* bare Cu(111), surface Cu atom (bonded to 9 Cu, and to Ga of the adsorbate; 0.1 Å below the adsorbate-free surface's top heavy atom) beside intact adsorbed GaF3, coverage 1.14 per nm²: PBEsol ΔSCF on r2SCAN+rVV10 geometries (remark: its lab check passed, but had no case like this) Cu 2p3/2 BE (vs. E_F, one-point calibration to experiment) 932.98 eV, XPS chemical shift of Cu 2p3/2 from the substrate component 0.17 eV
* amorphous indium-zinc oxide (2:1 In:Zn), In atom (neighbours O at 2.06, 2.11, 2.19 and 2.33 Å; nearest metal In at 3.26 Å; 1.96 Å from the defect) with the most spin in its sphere at an O vacancy with one H 3.3 Å away (charge 0; as H on metal; the missing O was bonded to 1 In and 2 Zn; the metals nearest to the vacant site are In at 2.0 Å, In at 2.0 Å, In at 2.6 Å, In at 2.7 Å and In at 3.8 Å): HSE06 on r2SCAN geometries (remark: not checked against measurements; a learned potential made the glass; it may ionize in a larger cell; this method's Ga and In couplings were 30 to 70% too small in two measured radicals; the isotropic part lacks core polarization; this form is never the stable one in HSE06) ¹¹⁵In hyperfine tensor average (A_xx + A_yy + A_zz)/3 1897 MHz, A_min(¹¹⁵In) (hyperfine principal value of smallest magnitude) 1830 MHz, principal hyperfine parameter A_ii of ¹¹⁵In (second largest in magnitude) 1833 MHz, largest-magnitude eigenvalue of the In-115 hyperfine matrix 2029 MHz